DFT results

| compound | symmetry | system | functional | remark | surface energy [J/m2] |
|---|---|---|---|---|---|
| (101̄1) CoRh surface | #166 | film thickness 4.5 Å | DFT-PBEsol | - | 2.53 |
| (1 0 0) CuTe₂I surface | #14 | film thickness 7.9 Å | PW91 | doubtful: it includes the strain energy of another functional's geometry | 0.56 |